First-principles data

With HSEsol, we obtain for monoclinic CoPt3Pd4 in C2/m, no. 12 (lattice parameters set to CoPt3Ni4 values) a density of states within about 0.2 eV of the Fermi level of 0.510 states/eV per atom, a spin polarisation near the Fermi level of -24.91 % and a largest spin moment on one atom of 2.359 μB.
With MACE-MPA-0 (machine-learned potential), we obtain for orthorhombic Ba3MoN3 in Cmcm, no. 63 an energy of formation of -0.7 eV per atom.
Calculations on monoclinic Sr3Zn2P4 in C2/m, no. 12 with SOGGA yield a volume of 22 Å³ per atom.
With hybrid DFT (HSE06), we obtain for triclinic NaLa2TlSe3S in P1, no. 1 a computed band gap of 2.2 eV.
With HSE06+D3, we obtain for O1-nickel dioxide in P-3m1, no. 164 a volume of 10 Å³ per atom.
With r2SCAN+D3(BJ), we obtain for monoclinic C7H4Cl2O in P21, no. 4 (under biaxial strain of +1.5% in the (001) plane) (remark: doubtful) a hole mass (harmonic mean over directions) of 2.799 m_e.
With BEEF-vdW, we obtain for orthorhombic BaPtAs2 in Cmcm, no. 63 a density of states within about 0.2 eV of the Fermi level of 0.352 states/eV per atom.
Calculations on orthorhombic Fe11Si in Cmmm, no. 65 (at p = 3 GPa) with DFT (r2SCAN) yield a density of states within about 0.4 eV of the Fermi level of 0.585 states/eV per atom, a spin polarisation near the Fermi level of -39.24 % and a largest spin moment on one atom of 2.695 μB.
Calculations on Ba2CdBr6 in P-31m with DFT (LDA) yield a volume of 33 Å³ per atom.
Calculations on orthorhombic FeCo6Ni2 in Immm, no. 71 with DFT-PBEsol (remark: doubtful: two programs disagree under PBEsol) yield an energy of formation of 0.0 eV per atom.
With DFT-PBEsol, we obtain for tetragonal K2ZnCdAs2 in P-4m2, no. 115 an energy of formation of -0.4 eV per atom.
With DFT-PBEsol, we obtain for tetragonal LaCr2Ga2 in I4/mmm, no. 139 a density of states within about 0.2 eV of the Fermi level of 0.885 states/eV per atom and a largest spin moment on one atom of 2.767 μB.
Calculations on NiAs-type BaO in P63/mmc with r2SCAN+D4 yield a volume of 20 Å³ per atom.
With DFT-PBEsol, we obtain for rhombohedral In3GaBi4 in R-3m, no. 166 (lattice parameters set to In3GaSb4 values) a computed band gap of 0.0 eV.
With MS0, we obtain for rhombohedral WTi2Mo2C5 in R3m, no. 160 (remark: doubtful: it includes the strain energy of another functional's geometry) an energy of formation of -0.2 eV per atom.
Calculations on 1T-niobium diselenide ([0001], [11-20] shear strain component = +3%) with GFN1-xTB (tight binding) yield a density of states within about 0.2 eV of the Fermi level of 1.208 states/eV per atom, a mean Fermi velocity of 2.044 10⁵ m/s, an energy relative to the unstrained cell of 2.011 meV/atom and a shear stress of 1.238 GPa.